Calculated properties

| Compound | Symmetry | Method | Remark | Bulk modulus B$_{0}$ [GPa] | expt. |
|---|---|---|---|---|---|
| Cu$_{7}$In | Fm$\bar{3}$m, cubic | hybrid DFT (HSE06) | - | 115 | - |
| Ni$_{2}$Al | I4/mmm, tetragonal | DFT (PBEsol) | - | 189 | - |
| FeNi6Sb | P4/mmm | PET-OMat-S (machine-learned potential) | - | 177 | - |
| 2H-NbSe$_{2}$ | - | r²SCAN+D3(BJ) | doubtful: a label or description may not fit the structure that was computed | 47 | bulk modulus = 41 GPa |